crystal, system, theory, result
Sn(NMe2)4 adsorbed on a free sheet of graphene, 0.77 intact molecules per nm², r2SCAN+rVV10, shortest nonbonded H···C distance between adsorbate H and surface C 2.66 Å
"acetic acid adsorbed on Si(111), with one CH3 on each top Si atom", 0.87 intact molecules per nm², r2SCAN+rVV10, "shortest nonbonded H···C distance between adsorbate H and surface C 2.63 Å; largest C-O bond length change, adsorbed minus free molecule -0.003 Å; largest O-H bond length change, adsorbed minus free molecule 0.002 Å; largest C-H bond length change, adsorbed minus free molecule 0.001 Å"